Calculated properties

B3LYP-D4/C-PCM run on second transition state in the aqueous cleavage of the Si-O bond of Si(OH)-O at a corner of the prism Si6O9, on the edge between its two triangles, whose other corners bear H (a cluster model of SiO2) by HF2⁻, 3 further explicit waters, etchant at 1 mol/L, associative path; at this point: Si-F forms and H transfer finished: Si–O distance to the leaving group = 1.716 angstrom, absolute value of the imaginary frequency = 220 cm^-1, length of the forming Si–F bond = 2.220 angstrom, angle between the forming bond and the leaving-group bond = 178 degrees
B3LYP-D4/C-PCM run on third transition state in the aqueous cleavage of the Si-O bond of SiF3-OAs(OH)2 (a cluster model of arsenic-doped oxide) by acid hydrolysis with H3O⁺, 3 further explicit waters, etchant at 1 mol/L, associative path; at this point: H transfer finished: Si–O distance to the leaving group = 1.785 angstrom, absolute value of the imaginary frequency = 394 cm^-1
B3LYP-D4/C-PCM run on the second intermediate in the aqueous cleavage of the Si-O bond of Si(OH)2F-OSi(OH)3 (a cluster model of SiO2) by water (helped by H2SO4), 3 further explicit waters, etchant at 1 mol/L, its parts already together, associative path; at this point: adduct finished: Si–O distance to the leaving group = 1.764 angstrom
B3LYP-D4/C-PCM run on the second transition state in the aqueous cleavage of the Si-O bond of Si(NHSiH3)2(OH)-OSiH3 (a cluster model of silicon oxynitride) by HF, 3 further explicit waters, etchant at 1 mol/L, associative path; at this point: H transfer finished: Si–O distance to the leaving group = 1.905 angstrom, absolute value of the imaginary frequency = 530 cm^-1
B3LYP-D4/C-PCM run on first intermediate in the aqueous cleavage of the Si-O bond of Si(OH)F2-OSiH3 (a cluster model of SiO2) by HF with acetic acid, 3 further explicit waters, etchant at 1 mol/L, its parts already together, associative path; at this point: adduct finished: Si–O distance to the leaving group = 1.662 angstrom
B3LYP-D4/C-PCM run on third intermediate in the aqueous cleavage of the Si-O bond of Si(NHSiH3)2(OH)-OSiH3 (a cluster model of silicon oxynitride) by acid hydrolysis with H3O⁺, 3 further explicit waters, etchant at 1 mol/L, associative path; at this point: adduct finished: Si–O distance to the leaving group = 1.711 angstrom
B3LYP-D4/C-PCM run on the first transition state in the aqueous cleavage of the Si-O bond of Si(OH)3-OSi(OH)3 (a cluster model of SiO2) by HF2⁻, 2 further explicit waters, etchant at 1 mol/L, associative path; at this point: Si-F forms finished: Si–O distance to the leaving group = 1.639 angstrom, absolute value of the imaginary frequency = 174 cm^-1, length of the forming Si–F bond = 2.181 angstrom, angle between the forming bond and the leaving-group bond = 85 degrees
B3LYP-D4/C-PCM run on intermediate in the aqueous cleavage of the Si-O bond of Si(CH3)-O at a corner of the cage Si4O6, whose other corners bear H (a cluster model of a low-k organosilicate) by F⁻, 3 further explicit waters, etchant at 1 mol/L, associative path; at this point: adduct finished: Si–O distance to the leaving group = 1.698 angstrom, new Si–F bond length = 1.755 angstrom, angle θ between the newly formed bond and the bond to the leaving group (LG) = 90 degrees
B3LYP-D4/C-PCM run on third transition state in the aqueous cleavage of the Si-O bond of Si(OH)2F-OSi(OH)3 (a cluster model of SiO2) by water, 3 further explicit waters, in pure water, associative path; at this point: H transfer finished: Si–O distance to the leaving group = 1.843 angstrom, absolute value of the imaginary frequency = 539 cm^-1
B3LYP-D4/C-PCM run on the fourth transition state in the aqueous cleavage of the Si-O bond of Si(CH(CH3)2)(OH)2-OSiH3 (a cluster model of a low-k film or a silane's monolayer) by HF with H3O⁺, 3 further explicit waters, etchant at 1 mol/L, its parts already together, associative path; at this point: Si-O breaks finished: Si–O distance to the leaving group = 2.289 angstrom, absolute value of the imaginary frequency = 114 cm^-1
B3LYP-D4/C-PCM run on transition state 2 of the Si(OH)3-OSi(OH)3 + HF2⁻ reaction in aqueous solution (Si–O scission, cluster model of SiO2), 4 further explicit waters, etchant at 1 mol/L, associative path; at this point: Si-O breaks and H transfer finished: Si–O distance to the leaving group = 1.926 angstrom, absolute value of the imaginary frequency = 230 cm^-1
B3LYP-D4/C-PCM run on the second transition state in the aqueous cleavage of the Si-O bond of Si(CH3)2(OH)-OSiH3 (a cluster model of a low-k organosilicate) by water, 3 further explicit waters, in pure water, associative path; at this point: Si-O breaks and 2 H transfers finished: Si–O distance to the leaving group = 1.988 angstrom, absolute value of the imaginary frequency = 466 cm^-1
B3LYP-D4/C-PCM run on intermediate in the aqueous cleavage of the Si-O bond of Si(OH)-O at a corner of the prism Si6O9, on the edge between its two triangles, whose other corners bear H (a cluster model of SiO2) by HF with H3O⁺, 3 further explicit waters, etchant at 1 mol/L, its parts already together, associative path; at this point: adduct finished: Si–O distance to the leaving group = 1.668 angstrom, new Si–F bond length = 1.773 angstrom, angle θ between the newly formed bond and the bond to the leaving group (LG) = 89 degrees
B3LYP-D4/C-PCM run on initial intermediate in aqueous-phase Si–O bond breaking by HF in the Si(OSiH3)F2–OSiH3 cluster model of SiO2, 1 further explicit water, etchant at 1 mol/L, associative path; at this point: adduct finished: Si–O distance to the leaving group = 1.706 angstrom
B3LYP-D4/C-PCM run on first transition state in the aqueous cleavage of the Si-O bond of Si(OH)3-OH by H2O2 (keeping its O-O bond), 3 further explicit waters, etchant at 1 mol/L, associative path; at this point: Si-O forms and H transfer finished: Si–O distance to the leaving group = 1.686 angstrom, absolute value of the imaginary frequency = 385 cm^-1, length of the forming Si–O bond = 1.955 angstrom, angle between the forming bond and the leaving-group bond = 84 degrees
B3LYP-D4/C-PCM run on first intermediate in the aqueous cleavage of the Si-O bond of Si(OSiH3)F2-OSiH3 (a cluster model of SiO2) by two HF, 3 further explicit waters, etchant at 1 mol/L, its parts already together, associative path; at this point: adduct finished: Si–O distance to the leaving group = 1.668 angstrom
B3LYP-D4/C-PCM run on the third intermediate in the aqueous cleavage of the Si-O bond of Si(OPO(OH)2)(OSiH3)2-OSiH3 (a cluster model of SiO2) by water (helped by H3PO4), 3 further explicit waters, etchant at 1 mol/L, associative path; at this point: adduct finished: Si–O distance to the leaving group = 1.912 angstrom
B3LYP-D4/C-PCM run on second transition state in the aqueous cleavage of the Si-O bond of Si(OH)-O at a corner of the cube Si8O12, whose other corners bear H (a cluster model of SiO2) by HF, 3 further explicit waters, etchant at 1 mol/L, associative path; at this point: Si-O breaks and H transfer finished: Si–O distance to the leaving group = 2.044 angstrom, absolute value of the imaginary frequency = 646 cm^-1
B3LYP-D4/C-PCM run on fourth intermediate in the aqueous cleavage of the Si-O bond of Si(OH)3-OAl(OH)3⁻ (a cluster model of a silicate of Al) by HF with H3O⁺, 3 further explicit waters, etchant at 1 mol/L, its parts already together, associative path; at this point: adduct finished: Si–O distance to the leaving group = 1.843 angstrom, new Si–F bond length = 1.712 angstrom, angle θ between the newly formed bond and the bond to the leaving group (LG) = 179 degrees
B3LYP-D4/C-PCM run on second transition state in the aqueous cleavage of the Si-O bond of Si(OSi(OH)3)2(OH)-OSi(OH)3 (a cluster model of SiO2) by water, 3 further explicit waters, in pure water, associative path; at this point: Si-O breaks and H transfer finished: Si–O distance to the leaving group = 1.927 angstrom, absolute value of the imaginary frequency = 650 cm^-1
B3LYP-D4/C-PCM run on the transition state in the aqueous cleavage of the Si-O bond of Si(CH3)3-OCH2CH3 by water, 3 further explicit waters, in pure water, direct path with no adduct; at this point: Si-O forms, Si-O breaks and 4 H transfers finished: Si–O distance to the leaving group = 2.063 angstrom, absolute value of the imaginary frequency = 346 cm^-1, length of the forming Si–O bond = 1.982 angstrom, angle between the forming bond and the leaving-group bond = 171 degrees
B3LYP-D4/C-PCM run on the fourth transition state in the aqueous cleavage of the Si-O bond of Si(OH)2-O in the ring Si(OH)2O(SiH2O)4 (a cluster model of SiO2) by HF with H3O⁺, 3 further explicit waters, etchant at 1 mol/L, its parts already together, associative path; at this point: Si-O breaks finished: Si–O distance to the leaving group = 2.209 angstrom, absolute value of the imaginary frequency = 122 cm^-1
B3LYP-D4/C-PCM run on third intermediate in the aqueous cleavage of the Si-O bond of Si(OH)3-OGa(OH)2(H2O) (a cluster model of a silicate of Ga) by HF with H3O⁺, 3 further explicit waters, etchant at 1 mol/L, its parts already together, associative path; at this point: adduct finished: Si–O distance to the leaving group = 1.804 angstrom, new Si–F bond length = 1.695 angstrom, angle θ between the newly formed bond and the bond to the leaving group (LG) = 175 degrees
B3LYP-D4/C-PCM run on first transition state in the aqueous cleavage of the Si-O bond of Si(OH)3-OH by HF with acetic acid, 3 further explicit waters, etchant at 1 mol/L, its parts already together, associative path; at this point: Si-F forms finished: Si–O distance to the leaving group = 1.651 angstrom, absolute value of the imaginary frequency = 184 cm^-1, length of the forming Si–F bond = 2.224 angstrom, angle between the forming bond and the leaving-group bond = 81 degrees
ωB97X-D3(BJ) run on TS for the gas-phase reaction of Si(CH3)3(OCH3) with HOSiH2OSiH2OH to give Si(CH3)3(OSiH2OSiH2OH) and CH3OH, singlet path; path: proton relay through the neighboring OH; second reactant: a molecular model of a pair of neighbouring silanols; surface modeled: silica finished: length of the forming Si–O bond = 2.29 angstrom, MBO(Si···O) for the bond being formed = 0.32, H-O distance (shorter forming bond) = 1.04 Å, H-O Mayer bond order (shorter forming bond) = 0.74, H-O distance (longer forming bond) = 1.05 Å, H-O Mayer bond order (longer forming bond) = 0.75
B3LYP-D4/C-PCM run on third intermediate in the aqueous cleavage of the Si-O bond of SiF3-OSi(CH3)3 (a cluster model of a silylated oxide or low-k film) by H3PO4, 3 further explicit waters, etchant at 1 mol/L, associative path; at this point: adduct finished: Si–O distance to the leaving group = 1.838 angstrom
B3LYP-D4/C-PCM run on the second transition state in the aqueous cleavage of the Si-O bond of SiF3-OSi(CH3)3 (a cluster model of a silylated oxide or low-k film) by OH⁻, 3 further explicit waters, etchant at 1 mol/L, associative path; at this point: Si-O forms finished: Si–O distance to the leaving group = 1.712 angstrom, absolute value of the imaginary frequency = 62 cm^-1, length of the forming Si–O bond = 2.824 angstrom, angle between the forming bond and the leaving-group bond = 83 degrees
ωB97X-D3(BJ) run on complex formed between Si(OCH3)3(CH2CH2CH3) and Si(CH3)(OSiH3)3 in the gas phase before they react to yield Si(CH3)(OCH3)2(CH2CH2CH3) and Si(OCH3)(OSiH3)3, singlet; second reactant: a molecular model of a methyl; surface modeled: a low-k organosilicate finished: length of the Si–O bond that is cleaved in the reaction = 1.63 angstrom, Mayer bond order (MBO) of the Si–O bond cleaved during the reaction = 1.19, length of the Si–C bond that is cleaved in the reaction = 1.84 angstrom, Mayer bond order (MBO) of the Si–C bond cleaved during the reaction = 1.24, r(Si–C) for the bond made in the reaction = 4.56 angstrom, Mayer bond index of the Si-C bond that the reaction creates = 0.00
B3LYP-D4/C-PCM run on the second intermediate in the aqueous cleavage of the Si-O bond of SiF3-OGe(OH)3 (a cluster model of SiGe's oxide) by water (helped by H3PO4), 3 further explicit waters, etchant at 1 mol/L, associative path; at this point: adduct finished: Si–O distance to the leaving group = 1.719 angstrom
B3LYP-D4/C-PCM run on the third intermediate in the aqueous cleavage of the Si-O bond of SiF3-OSiH3 (a cluster model of SiO2) by water (helped by F⁻), 3 further explicit waters, etchant at 1 mol/L, associative path; at this point: adduct finished: Si–O distance to the leaving group = 1.823 angstrom
B3LYP-D4/C-PCM run on the first intermediate in the aqueous cleavage of the Si-O bond of Si(CH3)(OH)2-OH (a cluster model of a low-k organosilicate) by HF2⁻, 3 further explicit waters, etchant at 1 mol/L, associative path; at this point: adduct finished: Si–O distance to the leaving group = 1.791 angstrom, new Si–F bond length = 1.781 angstrom, angle θ between the newly formed bond and the bond to the leaving group (LG) = 176 degrees
B3LYP-D4/C-PCM run on the second intermediate in the aqueous cleavage of the Si-O bond of Si(OH)3-OSiH3 (a cluster model of SiO2) by H3PO4 with H3O⁺, 3 further explicit waters, etchant at 1 mol/L, its parts already together, associative path; at this point: adduct finished: Si–O distance to the leaving group = 1.841 angstrom